First-principles data

Sn substituting for Al at the Σ3 (111)[1-10] symmetric tilt grain boundary in CsCl-type RuAl, 1.62 solute atoms per nm² | RPBE (remark: not checked against measurements) | segregation energy from the same sort of site in bulk RuAl (negative if bound) at the most stable site: -0.29 eV